## Pt4ZnGe2 (P4/mmm)
r²SCAN results
DOS near EF (about ±0.2 eV): 0.289 states/eV per atom

## CaPdAlSi2 (I-4m2)
PBEsol results
elastic stiffness c33: 220.8 GPa
elastic stiffness c44: 64.22 GPa
ν (Hill average): 0.266
aggregate compressional wave velocity VP: 6.333 km/s
transverse sound velocity vt of the polycrystalline aggregate: 3.577 km/s
elastic Debye temperature θD: 458.7 K

## SrMgNH (R3m, No. 160)
TPSS results
remark: doubtful
hole conductivity effective mass (directional harmonic mean): 1.477 m_e

## W8Pd (I4/mmm, No. 139)
EAM (force field) results
B0: 280 GPa

## Sn2GeSiO8 (C2/m, No. 12)
PBEsol results
total (electronic + ionic) dielectric constant: 13.5

## Ag2CdPbTe4 (I-42m, No. 121)
HSE06 results
volume: 34.9 Å^3/atom

## Na3Ag3As2 (R-3m, No. 166)
r²SCAN results
volume: 23.2 Å^3/atom

## NaK2I3 (P-3m1, No. 164)
PBEsol results
volume: 39.4 Å^3/atom

## Mg6ZnCd3 (Cm, No. 8)
rev-vdW-DF2 results
DOS near EF (about ±0.4 eV): 0.334 states/eV per atom

## RbNaTeI6 (P312)
rSCAN results
remark: doubtful: it includes the strain energy of another functional's geometry
formation energy: -0.92 eV per atom

## Sb4S5Te (C2/m, No. 12)
HSE06 results
calculated Eg: 0.00 eV

## Sn3SSe2Te3 (P3m1, No. 156)
rVV10 results
DOS near EF (about ±0.2 eV): 0.568 states/eV per atom

## BaAlGaSe4 (Ama2, No. 40)
r²SCAN results
unit-cell edge length a: 11.48 Å
b: 11.44 Å
c: 6.251 Å
volumetric mass density: 4.449 g/cc
average nearest-neighbor distance: 2.540 Å
minimum distance from Ga to its nearest neighbors: 2.402 Å

## NaLi2WO3F3 (R3, No. 146)
PBEsol results
total (electronic + ionic) dielectric constant: 8.7

## Mg2LaAs2 (P-3m1, No. 164)
M06-SX results
calculated Eg: 0.00 eV

## NaPVO4 (I-4, No. 82), at the lattice parameters of NaBVO4
r²SCAN results
net magnetic moment μ: 0.43 μB per atom